With anisotropic Eliashberg theory in PBEsol, we obtain for tetragonal Ni$_{4}$PdGaAs (P4/mmm) a superconducting critical temperature T$_{c}$ (anisotropic Migdal–Eliashberg) of 0.0 K.
Calculations on MoH2 (P63mc) with anisotropic Eliashberg theory in PBEsol yield a superconducting critical temperature T$_{c}$ (anisotropic Migdal–Eliashberg) of 0.9 K.
With anisotropic Eliashberg theory in PBEsol, we obtain for hexagonal Sc$_{2}$ReOs$_{3}$ (P6$_{3}$/mmc) a superconducting critical temperature T$_{c}$ (anisotropic Migdal–Eliashberg) of 12.0 K.
With anisotropic Eliashberg theory in PBEsol, we obtain for orthorhombic CaRhSi$_{2}$ (Cmcm) a superconducting critical temperature T$_{c}$ (anisotropic Migdal–Eliashberg) of 4.9 K.
Calculations on trigonal LiCo$_{2}$Se$_{4}$ (P$\bar{3}$m1) with anisotropic Eliashberg theory in PBEsol yield a superconducting critical temperature T$_{c}$ (anisotropic Migdal–Eliashberg) of 0.0 K.
With anisotropic Eliashberg theory in PBEsol, we obtain for cubic CuCd (Pm$\bar{3}$m) a superconducting critical temperature T$_{c}$ (anisotropic Migdal–Eliashberg) of 0.0 K.
With anisotropic Eliashberg theory in PBEsol, we obtain for tetragonal Zr$_{2}$NbIn (P4/mmm) a superconducting critical temperature T$_{c}$ (anisotropic Migdal–Eliashberg) of 4.6 K.
Calculations on ThTe (Pm-3m) with anisotropic Eliashberg theory in PBEsol yield a superconducting critical temperature T$_{c}$ (anisotropic Migdal–Eliashberg) of 0.0 K.
Calculations on hexagonal niobium monosulfide (P$\bar{6}$m2) with anisotropic Eliashberg theory in PBEsol yield a superconducting critical temperature T$_{c}$ (anisotropic Migdal–Eliashberg) of 3.9 K.
Calculations on cubic PdSn$_{2}$ (Fm$\bar{3}$m) with anisotropic Eliashberg theory in PBEsol yield a superconducting critical temperature T$_{c}$ (anisotropic Migdal–Eliashberg) of 0.3 K. Experimentally, PdSn2 (phase not stated) has a superconducting temperature of 3.34 K.
With anisotropic Eliashberg theory in PBEsol, we obtain for RbHg2 (Imma) a superconducting critical temperature T$_{c}$ (anisotropic Migdal–Eliashberg) of 1.7 K.
Calculations on YSbTe (P4/nmm) with anisotropic Eliashberg theory in PBEsol yield a superconducting critical temperature T$_{c}$ (anisotropic Migdal–Eliashberg) of 0.3 K.
With anisotropic Eliashberg theory in PBEsol, we obtain for tetragonal Zr$_{4}$RhCu (I422) a superconducting critical temperature T$_{c}$ (anisotropic Migdal–Eliashberg) of 7.4 K.
Calculations on hexagonal LaIr$_{3}$Al$_{2}$ (P6/mmm) with anisotropic Eliashberg theory in PBEsol yield a superconducting critical temperature T$_{c}$ (anisotropic Migdal–Eliashberg) of 9.2 K.
Calculations on hexagonal Nb$_{3}$AuB$_{4}$ (P$\bar{6}$m2) with anisotropic Eliashberg theory in PBEsol yield a superconducting critical temperature T$_{c}$ (anisotropic Migdal–Eliashberg) of 4.0 K.
With anisotropic Eliashberg theory in PBEsol, we obtain for CaIrIn5 (P4/mmm) a superconducting critical temperature T$_{c}$ (anisotropic Migdal–Eliashberg) of 0.0 K.
Calculations on cubic LaCu$_{2}$In (Fm$\bar{3}$m) with anisotropic Eliashberg theory in PBEsol yield a superconducting critical temperature T$_{c}$ (anisotropic Migdal–Eliashberg) of 0.6 K.
With anisotropic Eliashberg theory in PBEsol, we obtain for cubic Cd$_{3}$In (Pm$\bar{3}$m) a superconducting critical temperature T$_{c}$ (anisotropic Migdal–Eliashberg) of 1.2 K.
With anisotropic Eliashberg theory in PBEsol, we obtain for A15 Nb3Pt (Pm-3n) a superconducting critical temperature T$_{c}$ (anisotropic Migdal–Eliashberg) of 18.0 K. In experiments on it, the superconducting temperature is 10.9 K (argon arc-melted).
Calculations on NaAu (R-3m) with anisotropic Eliashberg theory in PBEsol yield a superconducting critical temperature T$_{c}$ (anisotropic Migdal–Eliashberg) of 0.0 K.
With anisotropic Eliashberg theory in PBEsol, we obtain for trigonal YBeBr (P$\bar{3}$m1) a superconducting critical temperature T$_{c}$ (anisotropic Migdal–Eliashberg) of 3.7 K.
Calculations on cubic Ti$_{4}$Re$_{3}$Al (Im$\bar{3}$m) with anisotropic Eliashberg theory in PBEsol yield a superconducting critical temperature T$_{c}$ (anisotropic Migdal–Eliashberg) of 3.1 K.
With anisotropic Eliashberg theory in PBEsol, we obtain for Cu2ScS4 (P-3m1) a superconducting critical temperature T$_{c}$ (anisotropic Migdal–Eliashberg) of 0.0 K.
With anisotropic Eliashberg theory in PBEsol, we obtain for hexagonal Sc$_{2}$Tc$_{3}$Ru (P6$_{3}$/mmc) a superconducting critical temperature T$_{c}$ (anisotropic Migdal–Eliashberg) of 10.8 K.